Ti2InN(0001)/AgAlS2(110) by r2SCAN+rVV10 → shortest film–substrate distance 2.37 Å, interfacial dipole 0.07 eV
K(110)/CeO2(111) (fluorite structure) interface by r2SCAN+rVV10 with HSE06 band edges → n-type barrier height 0.78 eV
YF3(111)/SnO2(100) by r2SCAN+rVV10 → work of separation W_sep 1.45 J/m2, shortest film–substrate distance 2.08 Å, interfacial dipole -0.74 eV
Nb5Si3 on β-Ga2O3(001) by r2SCAN meta-GGA → interfacial energy σ 1.62 J/m2
WS2(0001)/SrBi2Ta2O9(110) by r2SCAN+rVV10 → shortest film–substrate distance 2.80 Å, interfacial dipole -0.15 eV
InAs1−xSbx (x = 0.375)/Al0.125Ga0.875As0.3125Sb0.6875 heterojunction on a (001) GaSb substrate by HSE06 + spin-orbit coupling (remark: a layer has next to no gap) → band offset CBM(Al0.125Ga0.875As0.3125Sb0.6875) − CBM(InAs0.625Sb0.375) 0.525 eV, band offset VBM(InAs0.625Sb0.375) − VBM(Al0.125Ga0.875As0.3125Sb0.6875) -0.074 eV, computed E_g(InAs0.625Sb0.375) 0.022 eV, computed E_g(Al0.125Ga0.875As0.3125Sb0.6875) 0.473 eV
hexagonal La(0001)/La4Ti3O12(0001) by r2SCAN+rVV10 (remark: this method failed a lab check: work of separation) → work of separation W_sep 1.76 J/m2
GaBO3(10-11)/HgCdTe2(100) [zincblende (110)] by r2SCAN+rVV10 → work of separation W_sep 0.38 J/m2, shortest film–substrate distance 2.20 Å, interfacial dipole -0.28 eV
P213 CoSi(100) on P42/mcm AgTaF6(001) by r2SCAN+rVV10 with HSE06 band edges (remark: this method failed a lab check: a barrier's change between two metals on one substrate) → n-type barrier height 2.00 eV, p-type barrier height 3.19 eV
YOF(0001)/BaAl2O4(0001) interface by r2SCAN+rVV10 with HSE06 band edges → band offset VBM(YOF) − VBM(BaAl2O4) -0.36 eV, band offset CBM(YOF) − CBM(BaAl2O4) 0.66 eV
CuAl on InP(001) by r2SCAN with HSE06 band edges (remark: this method failed its lab check) → n-type barrier height 0.21 eV, p-type barrier height 1.12 eV
Ru2B3(10-10)/PtF4(110) Schottky contact by r2SCAN+rVV10 with HSE06 band edges (remark: this method failed a lab check: a barrier's change between two metals on one substrate) → n-type barrier height 1.37 eV, p-type barrier height 1.93 eV